{"compound": "NiPS", "space_group": "Pbcn", "method": "HSE06+D3", "formation energy [eV/atom]": -0.60}